DFT results

Calculations on NaSbSe3 in C2/m with HLE17 yield a hole effective mass (harmonic mean over directions) of 0.825 m₀.
Calculations on MgPb$_4$S$_5$ in Immm, No. 71 with HSE06 yield a calculated E$_g$ of 0.89 eV.
Calculations on BaAlAs$_2$O$_8$ in P$\bar{3}$m1, No. 164 with r2SCAN yield a formation energy of -2.01 eV atom⁻¹.
With r2SCAN, we obtain for Mo$_3$Rh$_2$Co in P$\bar{6}$m2, No. 187 (under an applied pressure of 2 GPa) (remark: without LO-TO splitting) a highest optical phonon frequency at Γ of 226 cm^-1.
With HSE06, we obtain for Pt$_6$InGe in P4/mmm, No. 123 a compression modulus of 229 GPa.
With PBEsol, we obtain for Ba$_2$Sr$_2$P$_2$O in I4/mmm, No. 139 (-1% biaxial strain parallel to (001)) a volume per atom of 27.1 Å³ per atom.
With HSEsol, we obtain for InGa$_2$AlO$_6$ in R$\bar{3}$, No. 148 (under an applied pressure of 2.5 GPa) a calculated E$_g$ of 4.41 eV.
With vdW-DF2, we obtain for MnHfF$_6$ in P$\bar{1}$, No. 2 (remark: doubtful: it includes the strain energy of another functional's geometry) a formation energy of -3.56 eV atom⁻¹.
Calculations on HfZrRuZn in I4/mmm, No. 139 with HSE06 yield a formation energy of -0.56 eV atom⁻¹.
With optPBE-vdW, we obtain for Sn$_4$S$_2$SeTe in C2/m, No. 12 a volume per atom of 28.1 Å³ per atom.
With MS2, we obtain for MgPt$_6$Ga in P4/mmm, No. 123 a formation energy of -0.53 eV atom⁻¹.
Calculations on HfZrGe$_2$O$_8$ in Cm, No. 8 with HSE06+BSE yield an exciton binding energy (lowest direct state) of 0.967 eV, an E$_{opt}$ (first bright exciton) of 5.115 eV and a refractive index at λ = 589 nm from the Bethe–Salpeter equation of 2.010.
Calculations on Sr$_3$CaAu$_4$As$_4$ in C2/m, No. 12 with r2SCAN yield a mean separation ⟨d⟩ between strontium and its 12 closest neighbors of 3.339 angstrom and a mean separation ⟨d⟩ between calcium and its 12 closest neighbors of 3.286 angstrom.
Calculations on Na$_3$InI$_2$Cl$_4$ in P$\bar{1}$, No. 2 with r2SCAN+D3(BJ)-ATM yield an E$_{mix}$ (ref. Na$_3$InCl$_6$ and Na$_3$InI$_6$, both R$\bar{3}$) of 20.46 meV atom⁻¹.
Calculations on GdAgGa$_2$Al in I$\bar{4}$m2, No. 119 with PBEsol yield a C$_{13}$ of 59.61 GPa, a C$_{33}$ of 177.9 GPa, a C$_{44}$ of 62.86 GPa, a maximum local spin moment of 6.985 μ_B, a ν$_H$ of 0.245 and a longitudinal acoustic velocity (polycrystalline average) of 4.619 km/s.
With PBEsol, we obtain for cadmium pyrophosphate in C2/m, No. 12 a formation energy of -1.96 eV atom⁻¹.
Calculations on MnAu$_5$ in Cmmm, No. 65 with r2SCAN yield a volume per atom of 17.2 Å³ per atom.
With r2SCAN+rVV10, we obtain for CdPbSSe in P3m1, No. 156 a formation energy of -0.60 eV atom⁻¹.
Calculations on HgSn in Pm$\bar{3}$m, No. 221 with HSE03 yield a density of states within about 0.2 eV of the Fermi energy of 0.388 states/eV per atom and an average Fermi velocity of 14.31 10⁵ m/s.
With HSE06, we obtain for SrZnInGe$_2$ in Imm2, No. 44 a density of states within about 0.2 eV of the Fermi energy of 0.242 states/eV per atom.
With DD-RSH-CAM, we obtain for TaPtGa in F-43m a calculated E$_g$ of 1.16 eV.
Calculations on Rb$_2$HfBrI$_5$ in I4mm, No. 107 with r2SCAN yield a mass density of 4.595 g/cm^3, an average nearest-neighbour interatomic distance of 3.061 angstrom, an a-axis length of 8.262 angstrom, a cell length c of 11.26 angstrom and a mean bond length between the Rb site and its 12 nearest neighbours of 4.083 angstrom.
Calculations on Zn$_2$GeTe$_4$ in I$\bar{4}$2m, No. 121 with HSE06 yield a formation energy of -0.37 eV atom⁻¹.
Calculations on NiGaGe in P4/nmm, No. 129 with MACE-MPA-0 (machine-learned potential) yield a compression modulus of 96 GPa.
With PBEsol+SOC, we obtain for Co$_4$Al$_3$Ge in Pmmm, No. 47 a density of states within about 0.4 eV of the Fermi energy of 0.534 states/eV per atom, a maximum local spin moment of 0.455 μ_B and a maximum absolute m$_{orb}$ over all atomic sites of 0.015 μ_B.
With r2SCAN, we obtain for BaCaSe$_2$O$_6$ in R$\bar{3}$, No. 148 a minimum optical phonon frequency ω$_{min}$ at the Γ point (imaginary modes negative) of 69.57 cm^-1.
Calculations on ZrRhCo$_4$ in F$\bar{4}$3m, No. 216 with r2SCAN+rVV10 yield a volume per atom of 12.8 Å³ per atom.
Calculations on RbNa$_2$CuS$_2$ in I4/mmm, No. 139 with PBEsol+D3(BJ) yield a minimum optical phonon frequency ω$_{min}$ at the Γ point (imaginary modes negative) of 27.95 cm^-1.
With HSE12, we obtain for CaMg$_5$As$_4$ in P$\bar{3}$m1, No. 164 a calculated E$_g$ of 1.88 eV.
Calculations on Y$_2$W$_2$S$_9$ in P$\bar{1}$, No. 2 with PBEsol yield a minimum optical phonon frequency ω$_{min}$ at the Γ point (imaginary modes negative) of 41.06 cm^-1.
Calculations on Ti$_3$HfC$_3$N in Amm2, No. 38 with SevenNet-l3i5 (machine-learned potential) yield a formation energy of -1.13 eV atom⁻¹.
Calculations on Hf$_3$Ag in P4/mmm, No. 123 with HSE12s (remark: doubtful) yield an average Fermi velocity of 2.939 10⁵ m/s.